Crystal	Space group	Theory	low-frequency dielectric constant	expt.
KTA (potassium titanyl arsenate)	-	r2SCAN+rVV10	19.0	static permittivity 18
zinc-blende CdTe	F-43m	PBE+D3	11.7	static permittivity 10.2 (zincblende, 300 K)